Computed values

| Formula | Symmetry | Case | Functional | Calculated smallest direct gap [eV] |
|---|---|---|---|---|
| AlGa$_{2}$InO$_{6}$ | R3, No. 146 | -1.5% biaxial strain in the (0001) plane, other dimensions held | DFT (LDA) | 2.704 |